Sc on Se's site in free-standing monolayer 2H-WSe2 | r²SCAN+rVV10 (remark: a lower bound, as the guest's own compounds aren't counted; not checked against measurements) | neutral defect formation energy under W-rich conditions, with μ_Sc referenced to hcp Sc 1.36 eV | neutral defect formation energy under Se-rich conditions, with μ_Sc referenced to hcp Sc 2.17 eV